When In<sub>4</sub>NP<sub>2</sub>As (11-20) (space group R3m) (thickness t = 6.1 Å) is calculated with PBE, the surface formation energy is 0.49 J/m². When a neutral Si-site vacancy (V<sub>Si</sub>) (site 3 of 5) in PbSi<sub>5</sub>C<sub>6</sub> (space group Pm) (relative to the pure elements, supercell of 24 atoms) is calculated with PBEsol (remark: doubtful: the cell, or its vacuum, may be too small for this result), the energy of formation is 5.88 eV. When W replacing Nb (W<sub>Nb</sub>) (next to 3 C and 3 N) in Nb<sub>3</sub>CN<sub>2</sub> (space group P-6m2) (1 out of 12) is calculated with PBE (remark: doubtful: it includes the strain energy of another functional's geometry), the ΔE<sub>sub</sub> is 0.54 eV. When ordered Mg<sub>0.25</sub>Cd<sub>0.5</sub>Hg<sub>0.25</sub>Se (space group Cm) is calculated with PBEsol, the cell volume per atom is 27.9 Å³/atom. When β-AlGaO<sub>3</sub> (100) (thickness t = 15.7 Å) is calculated with HSE06@PBE, the CBM depth below vacuum is 3.92 eV. We ran PBE on Cd2GeSiO6 (space group R3) (remark: doubtful) and found that its directional harmonic mean hole mass ⟨1/m<sub>h</sub>*⟩⁻¹ is 2.399 m_e. We ran PBE on a neutral Li interstitial in Sn6GeSi5 (space group P1) (24-atom cell, from the pure elements) (remark: doubtful: it includes the strain energy of another functional's geometry) and found that its energy of formation is -0.10 eV. We ran HSE06@PBE on Mg<sub>3</sub>P<sub>2</sub> (11-20) (space group P-3m1) (thickness t = 10.3 Å) and found that its computed E<sub>g</sub> is 1.51 eV. In the lab, bulk Mg3P2 (Ia-3) shows a band gap of 1.6 eV (approximate value). We ran r2SCAN+D3(BJ)-ATM on antifluorite K<sub>2</sub>O (space group Fm-3m) and found that its E<sub>form</sub> is -1.22 eV atom⁻¹. As measured, it has a formation enthalpy of -361.5 kJ/mol (298 K). When a neutral Sn-on-Te antisite defect (Sn<sub>Te</sub>) in a sheet of SnPtTeSSe<sub>2</sub> (36-atom simulation cell) is calculated with PBEsol, the computed max. energy gap near E<sub>F</sub> is 0.613 eV and the computed E<sub>LUMO</sub> − E<sub>HOMO</sub> is 0.613 eV. When CrFe<sub>2</sub> (001) (space group Fmmm) (thickness t = 17.8 Å) is calculated with PBEsol (remark: not the ground state), the nearest-neighbor distance averaged over all atoms is 2.393 Å, the separation of the film's two opposite outermost atomic planes is 15.68 Å and the minimum nearest-neighbour distance is 2.377 Å. We ran WC on Hf substituting for La in LiLaSnP2 (space group Pmmm) (25% Hf) and found that its density of states N(E) averaged over approximately E<sub>F</sub> ± 0.4 eV is 0.347 states/eV per atom.